Calculated properties

## Cd3ZnCr8S16 (P63mc)
r2SCAN meta-GGA results
formation enthalpy: -1.0 eV atom⁻¹

## In3Ge2 (P21/m)
r2SCAN meta-GGA results
atomic volume: 26 Å^3/atom

## FeMoO4 (P21212)
r²SCAN+U results
atomic volume: 11 Å^3/atom

## TiMoO4F2 (P1)
r²SCAN+rVV10 results
formation enthalpy: -2.8 eV atom⁻¹

## Fe3AlN4 (P-43m)
r2SCAN meta-GGA results
net magnetization μ₀M with unconstrained spin directions: 0.00 T
resultant moment per magnetic site with spin orientations relaxed: 0.00 μB

## TiTaCr (C2)
r2SCAN meta-GGA results
atomic volume: 15 Å^3/atom

## Ga8C (P21/c)
r2SCAN meta-GGA results
net magnetic moment μ: 0.0 μB per atom

## (100)-oriented LiFeP2O7 surface (P21)
r²SCAN+U results
E_vac − E_VBM: 7.5 eV

## TiIn (P4/mmm)
GGA-PBEsol results
atomic volume: 18 Å^3/atom

## MnTiGeO6 (Pmn21)
r²SCAN+U results
modulus of rigidity (G): 133 GPa
Young's modulus E: 337 GPa

## SrIr2O5 (C2/m)
r2SCAN meta-GGA results
atomic volume: 12 Å^3/atom

## Zr2SiN4 (P63/mmc)
r2SCAN meta-GGA results
atomic volume: 11 Å^3/atom

## PbMgCd4O2(OH)6F4 (Pm)
GW (G₀W₀@HSE06) results
calculated energy gap: 3.6 eV

## CuC (P6/mmm)
r²SCAN+rVV10 results
atomic volume: 12 Å^3/atom

## La2VO5 (P-1)
r²SCAN+U results
maximum local moment m_max: 1.46 μB
saturation magnetization: 0.00 T

## Mg2SnS4 (I-42d)
r²SCAN+rVV10 results
density ρ: 3.29 g/cm3
E_compound − E_competing phases: 58 meV per atom
energy of cohesion: 3.91 eV atom⁻¹
expt.: Mg2SnS4 (orthorhombic, Pnma): density 3.237 g/cm³ (single crystal, calculated from X-ray cell)